PdNi7 in P2/m (+3% isotropic strain within the (001) plane) was studied in DFT-PBEsol, where its volume equals 11.4 Å³/atom.

Within DFT-PBE, HfZr2Nb2N5 in R3m (at a pressure of 4 GPa) is found to have a volume of 11.3 Å³/atom.

Within DFT-PBEsol, GeSnO4 in Cmmm is found to have a volume of 10.8 Å³/atom.

Within revPBE, GaAlP2 in P3m1 is found to have a volume of 21.2 Å³/atom.

Within PET-OMAD-S (machine-learned potential), Mg7HgSe6Te2 in Amm2 is found to have a volume of 28.1 Å³/atom.

HfV4Si3 in I4/mcm was studied in DFT-PBEsol, where its volume equals 13.9 Å³/atom.

KScHf2O6 in Amm2 was studied in MACE-MPA-0+D3(BJ) (machine-learned potential), where its volume equals 13.8 Å³/atom.

Within DFT-PBEsol, La2OSe2 in P2_1/c (-0.8% isotropic strain within the (001) plane) is found to have a volume of 23.6 Å³/atom.